DFT-r2SCAN gives γ-copper(II) pyrovanadate an electron eff. mass (13° off the (100) normal) of 5.2 m_e and an effective mass of electrons at an angle of 8° to the crystallographic b axis of 25 m_e.
r²SCAN+rVV10 predicts that Cs2CuPuBr6 (No. 12) has an effective mass of electrons at an angle of 4° to [10−1] of 9.7 m_e, an electron effective mass in a direction tilted 30 degrees from the perpendicular to the ab plane of 14 m_e and a me* along b of 16 m_e.
DFT-r2SCAN gives skutterudite Sn3Ir2Se3 (R-3) an in-plane electron effective mass m*ab of 0.39 m_e and an electron effective mass me* along the c direction of 0.31 m_e.
r²SCAN+U gives Mn3Cr3W2O16 (No. 1) an effective mass of electrons at an angle of 16° to [101] of 4.0 m_e, an effective electron mass at 13° to the b* axis of 11 m_e and a me* at 21° from a of 20 m_e.
r²SCAN+rVV10 predicts that C24H21F2NO3 (No. 1) has a me* at 17° from a of 4.1 m_e, an electron effective mass at 18° from the c axis of 7.6 m_e and an electron effective mass perpendicular to the ac plane of 25 m_e.
DFT-r2SCAN gives Ba3NbF10 (Cmcm) a me* along b of 7.1 m_e, an electron effective mass along a of 9.7 m_e and an electron effective mass me* along the c direction of 23 m_e.
DFT-r2SCAN gives La4Al6O15 (No. 15) an electron effective mass m* parallel to the reciprocal axis a* of 0.57 m_e, a me* along b of 0.60 m_e and an electron effective mass me* along the c direction of 0.74 m_e.
DFT-r2SCAN gives distrontium stannate (No. 55) an electron effective mass me* along the c direction of 0.30 m_e, an electron effective mass along a of 0.43 m_e and a me* along b of 0.46 m_e.